Simulation summary

HCOOH(ads) → COOH(ads) + H(ads) on Mo(110) at an I precoverage of 5.3 nm⁻², surface cell area 1.12 nm²
functional: r²SCAN+rVV10//rev-vdW-DF2
remark: the same calculation in rev-vdW-DF2 missed its lab check on clean surfaces' barriers; the barrier may be too high, as the path starts above the reactants' lowest state; the layer rearranges into a higher form than its reference, and a lower one may exist; any barrier to entering the layer is left out
energy of the transition state relative to the gas-phase reactant: -0.68 eV

decomposition of surface-bound HCOOH to surface-bound HCOO and H on Rh(111) with 3.0 coadsorbed CH2CHCH2 per nm², surface cell area 1.01 nm²
functional: r²SCAN+rVV10//rev-vdW-DF2
remark: the same calculation in rev-vdW-DF2 missed its lab check on clean surfaces' barriers; any barrier to entering the layer is left out; the slab's lower magnetic state isn't used
energy of the transition state relative to the gas-phase reactant: -0.63 eV

decomposition of adsorbed (CH3)2NNH2 to adsorbed N(CH3)2 and adsorbed NH2 on Ru(0001) with 11.8 preadsorbed F atoms per nm², surface cell area 1.02 nm²
functional: RPBE//rev-vdW-DF2
remark: the barrier may be too high, as the path starts above the reactants' lowest state; any barrier to entering the layer is left out
energy of the transition state relative to the gas-phase reactant: 1.57 eV

SiH2I2* dissociation to SiHI2* and H* on CH3CH(CH3)O-precovered (4.4 nm⁻²), Si-terminated C54-TiSi2(111), surface cell area 1.36 nm²
functional: r²SCAN+rVV10//rev-vdW-DF2
remark: the same calculation in rev-vdW-DF2 missed its lab check on clean surfaces' barriers; the layer has a lower arrangement that the search missed; the surface itself rearranges; counts from the reactant's rearranged layer; the top may be too high, as its layer is in a higher form than the reactant's; the search may have missed a lower arrangement of the layer
energy of the transition state relative to the gas-phase reactant: 1.92 eV

reaction IrCl(CO)3* → Ir(CO)3* + Cl* on Si-terminated IrSi(011) (axes b < a < c) precovered with 7.6 CH3 per nm², surface cell area 1.57 nm²
functional: RPBE//rev-vdW-DF2
remark: the saddle has no imaginary mode on a rigid slab; the surface itself rearranges; the layer rearranges into a higher form than its reference, and a lower one may exist
energy of the transition state relative to the gas-phase reactant: 3.43 eV

dissociation of adsorbed CH3CH2I to adsorbed C2H5 and I on Ir(111) with 3.1 preadsorbed acetylacetonate ligands per nm², 1.61 nm² cell, acac: acetylacetonate
functional: RPBE//rev-vdW-DF2
remark: the layer has a lower arrangement that the search missed; the layer rearranges into a higher form than its reference, and a lower one may exist; the search may have missed a lower arrangement of the layer; further bonds break past the saddle
energy of the transition state relative to the gas-phase reactant: 2.82 eV